Computed values

RS-DDH predicts that Li8ZrSnO8 (Amm2) has a calculated smallest direct gap of 6.254 eV.

r2SCAN gives the niobium tungsten molybdenum selenide NbWMoSe6 (Cm) (under 3 GPa) a calculated band gap of 0.0 eV.

PET-MAD-S 1.6 (machine-learned potential) gives B2AsBi (R3m) a volume of 17 Å³/atom.

HSE06 predicts that LiNCO (R-3) has a calculated smallest direct gap of 6.574 eV.

LDA predicts that Ni3CuInBi intermetallic (P-6m2) has a volume of 14 Å³/atom.

PBEsol predicts that the cesium potassium yttrium bromide Cs2KYBr6 (Fm-3m) (under biaxial strain of +2.4% in the (001) plane) has a volume of 41 Å³/atom.

HSE12s gives CuAuLi8 (I41/a) (+1% biaxial strain in the (001) plane, other dimensions held) a calculated band gap of 0.0 eV.

r2SCAN+D3(BJ) predicts that La4HF3Cl8 (Imm2) (under 1 GPa) has a calculated band gap of 4.4 eV.

LAK gives BaNbSb2O8 (P-3m1) a calculated band gap of 0.0 eV.

MS2 predicts that a sheet of TaTiS2Se2 (remark: doubtful) has a net magnetic moment of 0.1 μB/atom.

r2SCAN gives C14H26NiO6 (P-1) (remark: doubtful) a mean electron effective mass of 5.66 m_e.

PET-OMat-S (machine-learned potential) predicts that a two-dimensional crystal of titanium selenide TiSe2 has a lowest optical phonon at the zone centre (negative if imaginary) of 52.30 cm⁻¹.

vdW-DF3-opt2 gives SrAsF (Cmcm) (remark: doubtful: the k-mesh, or the interpolation on it, may be too coarse) a density of states within about 0.2 eV of the Fermi level of 0.143 states/eV per atom.

HSE06 gives the iridium germanide IrGe (Pnma) a bulk modulus of 184 GPa.

r2SCAN gives InAlPSb (Pmc21) a formation energy of -0.3 eV/atom.

r2SCAN gives GaAlAs2 (R3m) a hole mass (harmonic mean over directions) of 0.184 m_e.

PBEsol+DMFT predicts that Co4Pt5Ni (P2/m) has a largest lasting moment of a d shell in the paramagnet of 1.252 μB, a largest instantaneous moment of a d shell of 1.793 μB and a mass enhancement of the quasiparticles of 2.620.

r2SCAN gives LaCu2Ga2 intermetallic (P4/nmm) a formation energy of -0.5 eV/atom.

HSE06 gives A15 Nb a calculated band gap of 0.0 eV. Measurements on Nb (phase not stated) find a band gap of 0 eV (a metal, no gap).

r2SCAN predicts that B1 ZnS (-2.4% (001) biaxial strain, out-of-plane dimension fixed) has a mean distance to the nearest neighbour of 2.471 Å, a shortest distance from Zn to its first shell of neighbours of 2.471 Å and a longest distance from Zn to its first shell of neighbours of 2.532 Å.

r2SCAN predicts that the titanium thallium nitride Ti2TlN (R3m) has a density of 8.835 g/cm³, a mean distance to the nearest neighbour of 2.324 Å, a lattice constant a of 3.128 Å, a lattice constant c of 20.91 Å and a mean distance from the Tl site to its 12 nearest neighbours of 3.069 Å.

r2SCAN gives the copper vanadium oxide Cu3VO4 (I-42m) a lattice constant a of 4.541 Å, a lattice constant c of 8.944 Å, a density of 5.502 g/cm³ and a mean distance to the nearest neighbour of 1.863 Å.

PBEsol+DMFT predicts that the lithium nickel bromide Li2NiBr5 (Cm) has a largest lasting moment of a d shell in the paramagnet of 0.543 μB, a largest instantaneous moment of a d shell of 1.271 μB and a mass enhancement of the quasiparticles of 2.356.

MGGAC gives the calcium bismuth oxide Ca4Bi2O (I4/mmm) (+1.5% axial strain in the [100] direction) a calculated band gap of 1.5 eV.